Calculated properties

LDA gives V₆AlSn [#38] a ΔE_f of -0.1 eV atom⁻¹.
MS-PBEl predicts that La4GeP [P4/mmm] (remark: doubtful: it includes the strain energy of another functional's geometry) has a ΔE_f of -0.8 eV atom⁻¹.
GGA-PBEsol predicts that Na₂HfTeO₆ [#148] has a ΔE_f of -2.1 eV atom⁻¹.
r²SCAN+SOC gives Zr₃Cu₂ [#139] a ΔE_f of -0.1 eV atom⁻¹.
r²SCAN predicts that In₂Ga₂P₃Bi [#160] has a ΔE_f of -0.3 eV atom⁻¹.
r²SCAN predicts that BaAuAgSnGe [#5] has a ΔE_f of -0.5 eV atom⁻¹.
LDA predicts that Ca₄MgTe₄S [#71] has a ΔE_f of -1.6 eV atom⁻¹.
r²SCAN predicts that Li₂PtO₃ [#12] has a ΔE_f of -1.5 eV atom⁻¹.